Calculated properties

PBEsol run on hexagonal Ta₂MoWN₄ (No. 187), (1,1) superlattice finished: calculated band gap = 0.0 eV
r2SCAN run on CaFeO2 (P4/mmm) finished: magnetic moment = 0.9 μB/atom
r²SCAN+D3(BJ) run on Al2GeI2, sheet, two layers, turned 180°, I over Al finished: density of states N(E) averaged over approximately E_F ± 0.2 eV = 0.186 states/eV per atom
PBE+D3(BJ) run on InSe, 2D form, bilayer, one layer rotated by 180°, Se at the hollow site finished: calculated band gap = 1.0 eV